When NaMgAs (sodium magnesium arsenide) [P4/nmm, No. 129] (+1.5% uniaxial strain along [001], other dimensions held) is calculated with PBE, the lowest Γ-point phonon frequency excluding acoustic modes (imaginary reported as negative) is 80.34 cm-1. When a sheet of MoS₂ (molybdenum sulfide) is calculated with PET-OMat-S (machine-learned potential) (remark: without LO-TO splitting), the highest optical phonon frequency at Γ is 460 cm-1. We ran PET-OMat-S (machine-learned potential) on MgZn₃S₂Se₂ [Pm, No. 6] (+2.4% shear strain between [001] and [100]) and found that its E_strain is 0.933 meV atom⁻¹ and its stress in shear is 0.541 GPa. When Y₂PTe₂Se [P3̄m1, No. 164] is calculated with PBE, the density of electronic states g(E) within roughly 0.2 eV on either side of the Fermi level is 1.182 states/eV per atom.